First-principles data

harmonic transition-state theory on rev-vdW-DF2 gives the reaction CH3CCCCH3* → CH3CC* + CH3C* on Al/Ni-terminated NiAl(110) (remark: this method missed its lab check on barriers) a log10 of the forward rate constant in s⁻¹ at 200 °C of -0.2, a log10 of the forward rate constant in s⁻¹ at 300 °C of 2.2, a log10 of the forward rate constant in s⁻¹ at 400 °C of 3.9 and a log10 of the reverse reaction rate per site in s⁻¹ at unit coverages and 300 °C of 3.7.
ωB97M-V//PBE0-D3(BJ) gives the gas-phase reaction AlCl2F → AlCl2 + F (remark: not checked against measurements) a reaction enthalpy Δ_rH at T = 298 K of 641.7 kJ/mol.
CCSD(T) with measured sublimation enthalpies predicts that the reaction Ru(cod)(CO)3(g) + 4 N2H4(g) → Ru(s) + 8 HCN(g) + 3 CO(g) + 10 H2(g) (cod: 1,5-cyclooctadiene) has a reaction enthalpy ΔH at T = 298 K of 7.33 eV.
r²SCAN with semicore states predicts that an O atom (bonded to 1 In, 1 Ga and 1 Zn at 1.80 to 2.09 Å) in low-density amorphous InGaZnO4 (5.24 g/cm³) (pristine, quenched model 5) (remark: such values missed their lab check; a learned potential made the glass) has a ¹⁷O C_Q of 5.74 MHz.
RPBE//r²SCAN+rVV10 predicts that the etch step *NH + HCl(g) → Cl (on 1 Al) + *NH-H (HCl splitting its H-Cl bond; once the site has reacted with 1 HCl) on uncovered AlN (10-10) crystal face (supercell cross-section 0.93 nm²) (remark: not checked against measurements) has a barrier height ΔE‡ above the adsorbed pre-reaction complex of 0.36 eV, a transition-state energy relative to the separated reactants of 0.19 eV and a reverse activation barrier of 1.90 eV.
DFT (r2SCAN) gives wurtzite AlN with Zn on 25% of the cation sites and Sn on 25% of the cation sites (stress-free, one quasi-random Al24Zn12Sn12N48 cell, single domain) (remark: the same calculation in r2SCAN+rVV10 missed its lab check) a d33 piezoelectric coefficient of 5.6 pm/V, a d31 piezoelectric coefficient of -2.5 pm/V, a d15 piezoelectric coefficient of -4.4 pm/V and a d33,f of a substrate-clamped film along the c axis of 4.08 pm/V.
hybrid DFT (HSE06) predicts that substitutional defect As_S in an unsupported 1T-HfS2 sheet one monolayer thick (remark: not checked against measurements) has a charge-neutral formation energy, solid As and α-S references of 3.21 eV.
rev-vdW-DF2 predicts that the Si-terminated ZrSi2(021) surface with one Si atom at 5.3 Å depth replaced by Sb (axes c < a < b) (remark: this method missed its lab check on pure metals) has an energy change on replacing one silicon atom with antimony drawn from gaseous SbH3 less 3/2 H2, the removed atom going to solid silicon of -0.94 eV.